With one-shot HSE06 on r2SCAN+rVV10 orbitals and geometries, we obtain for a slab model of the monoclinic Hf₀.₅Zr₀.₅O₂ (001) surface (P21/c, free-standing, 6 cation layers) (Hf and Zr in alternate planes, 2×1 cell, bare, doped with 1 N for O and 1 F for O per 53 Å² cell, dopants in the middle layers) (remark: not checked against measurements) a nitrogen dissolution energy (HF + NH₃ in, H₂O out) of 1.759 eV per N. Calculations on a slab model of the monoclinic ZrO₂ (001) surface (P21/c, free-standing, 6 cation layers) (2×1 cell, bare, doped with 1 N for O and 1 F for O per 54 Å² cell, dopants in the second cation layer) with PBEsol on r2SCAN+rVV10 geometries (remark: not checked against measurements) yield a nitrogen dissolution energy (HF + NH₃ in, H₂O out) of 1.634 eV per N and a doping-induced change in the vacuum level difference (dopant-side surface minus opposite surface) of -0.01 eV.